Computed values

Formula  Symmetry  Theory  Calculated lowest direct bandgap [eV]
LaBiAl₂O₆  P4/mmm  evGW@r²SCAN  5.100
Hg2Cd3Te5  R3m  HSE06  0.696